First-principles data

| compound | space group | system | theory | average volume per atom [A^3/atom] |
|---|---|---|---|---|
| Zr2AgNi3In2 | P-4m2 | +3% uniaxial strain along [001] | r2SCAN | 16 |